{"compound": "AuBrCs₂", "space_group": "#166", "method": "r2SCAN+rVV10", "net magnetic moment μ [μ_B/atom]": 0.00}
{"compound": "BiF₄Na", "space_group": "#143", "method": "r2SCAN+rVV10", "mean atomic volume [A^3/atom]": 12.9}
{"compound": "Eu3Pt4In2", "space_group": "C2/c", "method": "DFT (PBE)", "mean atomic volume [A^3/atom]": 23.1}
{"compound": "Br₉Cs₃V₂", "space_group": "#194", "method": "r2SCAN+U+rVV10", "remark": "the magnetic order is undecided", "largest atom-resolved magnetic moment [μB]": 1.82, "saturation magnetization [T]": 0.10, "energy of the lowest non-ferromagnetic order relative to the ferromagnetic state [meV per magnetic atom]": 0.0}
{"compound": "EuPtAu", "space_group": "Pnma", "method": "DFT (PBE)", "formation energy per atom [eV atom⁻¹]": -0.77}
{"compound": "B₆CuS₂Si", "space_group": "#12", "method": "r2SCAN+rVV10", "ρ_calc [g cm⁻³]": 3.23, "crystal binding energy relative to isolated atoms [eV atom⁻¹]": 5.48}
{"compound": "GdMg3", "space_group": "Fm-3m", "method": "r2SCAN meta-GGA", "compression modulus [GPa]": 41}
{"compound": "Br₄MnNi", "space_group": "#18", "method": "r2SCAN+U+rVV10", "decomposition energy (negative if stable) [meV/atom]": 70}
{"compound": "BiCdIO₂", "space_group": "#107", "method": "r2SCAN+rVV10", "ρ_calc [g cm⁻³]": 7.83, "decomposition energy (negative if stable) [meV/atom]": 24, "crystal binding energy relative to isolated atoms [eV atom⁻¹]": 3.37}
{"compound": "NaBaVO4", "space_group": "P3m1", "method": "HSE06 hybrid DFT", "calculated smallest valence-to-conduction band separation at the same k-point [eV]": 5.45}
{"compound": "HoAu4", "space_group": "I4/m", "method": "vdW-DF3-opt2", "remark": "4f moments left out", "net magnetic moment μ [μ_B/atom]": 0.00}
{"compound": "Al₉Hf₆Ni₂Ta₂", "space_group": "#187", "method": "r2SCAN meta-GGA", "mean atomic volume [A^3/atom]": 16.6}